DFT results

- Al(CH3)2Cl2 adsorbed on Al/Rh-terminated RhAl(110): rev-vdW-DF2 d_min(Cl–Rh), adsorbate Cl to surface Rh 2.52 Å, longest Al–C bond in the adsorbed species 1.97 Å, length of the Al–Cl bond in the adsorbed state 2.29 Å
- BCl3 on Rh(211): rev-vdW-DF2 d_min(Cl–Rh), adsorbate Cl to surface Rh 2.42 Å, d_min(B–Rh), adsorbate B to surface Rh 2.23 Å, longest Cl–B bond in the adsorbed species 1.90 Å